First-principles data

compound; symmetry; case; functional; remark; result; observed
K2NiAs2; Cmcm; -; DFT-HSE06; -; computed band gap 1.47 eV; -
Mn2SnMoO7; Cm; neutral O vacancy (site 1 of 5), 33-atom cell; DFT-PBE; -; computed gap between filled and empty levels 0.000 eV; -
cadmium chloride; -; isolated sheet; DFT-PBEsol; -; electron affinity 3.96 eV; -
RuPdSi4; R-3m; neutral Pd on the Ru site, supercell size: 24 atoms; DFT-PBEsol; -; "mean outward shift of the defect site's first shell of neighbours 0.043 Å; largest shift of a host atom 0.046 Å"; -
AuTlI4; P2_1/c; isolated sheet, number of layers: 1; DFT-PBE; doubtful: it includes the strain energy of another functional's geometry; formation energy -0.37 eV per atom; -
CrVO4-type PVO4; -; -; revTPSS; not the ground state; net magnetic moment 0.33 μB per atom; -
TaGe2; P6222; (0001) surface, 13.6 Å film; DFT-PBE; -; density of states within about 0.2 eV of the Fermi level 0.625 states/eV per atom; -
CaCuPt4; Cmmm; -; revPBE; -; "density of states within about 0.4 eV of the Fermi level 0.753 states/eV per atom; energy of mixing from CaCu5 and CaPt5 in the P6/mmm structure -41.24 meV/atom"; -
Al4PAs3; Amm2; Hg dopant on an Al site (next to 2 As and 2 P), 1 out of 32; DFT-PBEsol; -; substitution energy 1.93 eV; -
hexagonal diamond Sn; P63/mmc; (0001) surface, 11.4 Å film, hydrogen-capped; DFT-PBEsol; -; computed band gap 0.00 eV; bulk Sn (α): band gap 0.0 eV (0 K, direct)
BaPbBiSbS6; Cm; -; DFT-PBE; doubtful: the cell and its end members may not have kept one structure; energy of mixing from Ba2BiSbS6 and Pb2BiSbS6 in the C2/m structure -2.120 meV/atom; -
Y2CH2; P-3m1; -; DFT-PBE; -; density of states within about 0.4 eV of the Fermi level 0.165 states/eV per atom; -